First-principles data

Formula, Space group, Functional, Result
Mg₂MnO₃, I4/mmm, r2SCAN+U, ΔE_f -2.7 eV per atom
AlV₂O₄, I4₁/amd, r2SCAN+U, calculated density 4.53 g/cm3; E_hull (compound itself excluded from the hull) -49 meV per atom; electronic DOS g(E_F) 0.12 per eV per atom